Calculated properties

reaction Co(Me-amd)2* + H* → Co(Me-amd)* + HMe-amd* on Co(0001), HMe-amd: N,N'-dimethylacetamidine, Me-amd: N,N'-dimethylacetamidinate | rev-vdW-DF2 | Co-N distance in the transition state (breaking bond): 3.67 Å | N-H distance in the transition state (forming bond): 1.38 Å | magnitude of the transition state's imaginary frequency (rigid slab): 1144 cm-1 | net Bader charge on the adsorbate in the transition state: -0.70 e | zero-point correction to the forward barrier: -0.11 eV
I adatom on Ru(0001) precovered with 11.8 F atoms per nm², 1.02 nm² surface supercell | optB88-vdW//rev-vdW-DF2 (remark: the same calculation in rev-vdW-DF2 missed its lab check on clean surfaces) | adsorption energy (negative if bound): -2.39 eV | change in adsorption energy from the clean surface (positive if weaker): 1.22 eV
monoclinic ZrO2 (P21/c), Tc on Zr's site, charge +1, spin 1, about C1 symmetry, nucleus: Zr with 7 O at 2.04 to 2.28 Å, 3.43 Å from the atom with the most spin | r2SCAN on HSE06 geometries | net spin on the atom (in its Voronoi cell): 0.005 electrons
Si₃₀C₁₀O₅₅H₃₀ model of organosilicate glass (SiCOH) with a methyl-to-silicon ratio of 1:3, reaction Si-O + H2S → Si-SH + H-O of one molecule with one Si-O bond, one site selected for low final-state energy, d(Si–O) = 1.63 Å, ∠Si–O–Si = 151°, attacked Si with 3 O and 1 C neighbors, leaving O with 2 Si | r2SCAN on r2SCAN+rVV10 geometries (remark: not checked against measurements; the glass is a bond-switching model) | energy of the molecule beside the bond before it reacts (relative to the free gas and the empty glass): 0.33 eV